Computed values

TaSn2S6 (space group C2/m), 2D slab, 2 layers
functional: HSE06+D3(BJ)
remark: doubtful
work function: 5.54 eV

MnRhCoGa (110) surface (space group F-43m), 6.2 Å film
functional: HSE06
density of states within about 0.2 eV of the Fermi level: 0.254 states/eV per atom
spin polarisation near the Fermi level: 1.31 %
largest spin moment on one atom: 4.206 μB